Computed values

α-cristobalite SiO2(101) with 4.9 single silanols per nm², band of the Si-O stretch of O bonded to Si and Y (the lower in wavenumber of 2 such; one mode per cell) at the reacting site before the step Y-O-H* + HfCl4 → Y-O-HfCl3* + HCl (earlier: YCp3 binds at O-H and loses Cp as CpH, then H2O replaces the grafted group's Cp with OH, releasing CpH (twice)), 1.6 nm² cell by r²SCAN+rVV10 (remark: not checked against measurements; one OH had gained or lost an atom beforehand, which the equation doesn't show; noisy force constants) → surface-normal component of the infrared intensity per cell 0.6 km/mol